crystal & space group & system & functional & remark & result \\
\hline
Na7NbSiSe8 & P1 & - & r2SCAN & - & calculated density 3.34 g cm⁻³ \\
Sm2ReOs3 & P6_3/mmc & - & PBE & 4f moments left out & magnetization M 0.00 μB per atom \\
LaPtZn2 & Pnma & no spin & r2SCAN & - & formation energy per atom -0.73 eV per atom \\
NaRa2IO6 & Fm-3m & - & HSE06 & - & magnetization M 0.00 μB per atom \\